{"compound": "SnGeS3Se", "space_group": "P1", "system": "-1.5% biaxial strain in the (001) plane", "method": "PBEsol", "volume [Å³/atom]": 25.9}
{"compound": "InGaAs2", "space_group": "P3m1", "method": "r2SCAN+rVV10", "remark": "doubtful: so small a gap may close between the k-points", "computed band gap [eV]": 0.06, "experimental value": "Ga0.5In0.5As (alloy): band gap 0.8 eV (polycrystal, 100 K, direct, n = 5e16 to 2.5e18 cm-3, photoconductivity)"}
{"compound": "SiO2", "space_group": "P6222", "system": "-0.75% biaxial strain in the (10-10) plane", "method": "PBEsol", "computed band gap [eV]": 5.58, "experimental value": "unstrained SiO2 (amorphous, fused silica): band gap 9.0 eV (298 K)"}
{"compound": "TiCr3O6", "space_group": "R3", "method": "LDA", "remark": "doubtful: it includes the strain energy of another functional's geometry", "energy of formation [eV/atom]": -2.48}
{"compound": "Al4Ga2NAs5", "space_group": "P3m1", "method": "PBEsol", "computed band gap [eV]": 0.00}
{"compound": "AlCuAg", "space_group": "P3m1", "system": "-1.2% uniaxial strain along [0001]", "method": "vdW-DF2", "density of states within about 0.2 eV of the Fermi level [states/eV per atom]": 0.297, "mean Fermi velocity [10⁵ m/s]": 9.513}
{"compound": "AlMo2WN4", "space_group": "Cm", "system": "+2.25% biaxial strain in the (001) plane", "method": "MACE-MPA-0 (machine-learned potential)", "energy relative to the unstrained cell [meV/atom]": 7.927, "mean in-plane stress, positive in tension [GPa]": 4.814}
{"compound": "Ruddlesden-Popper Mo2Sr3O7", "space_group": "I4/mmm", "system": "-2% biaxial strain in the (001) plane", "method": "PBE", "computed band gap [eV]": 0.00}